crystal & case & method & result \\
\hline
AlN & yttrium–vacancy defect pair ($\mathrm{Y_{Al}}$–$\mathrm{V_{Al}}$), q = -1, S = 1, approx. Cs point group & r2SCAN on HSE06 geometries & net spin on all the Al atoms 0.01 electrons; net spin on all the N atoms 1.99 electrons; net spin on all the Y atoms 0.01 electrons \\
alpha-Al$_2$O$_3$ & cobalt at an interstitial site ($\mathrm{Co_{i}}$), defect charge +2, electron spin 3/2, point symmetry close to C$_i$ & PBEsol on HSE06 geometries & net spin on all the Al atoms 0.01 electrons; net spin on all the Co atoms 2.42 electrons; net spin on all the O atoms 0.57 electrons \\